When interstitial aluminum (Alᵢ) in IrO₂ (space group P4₂/mnm) is calculated with r²SCAN (remark: not checked against measurements), the solution energy (against bulk Al) is -1.38 eV.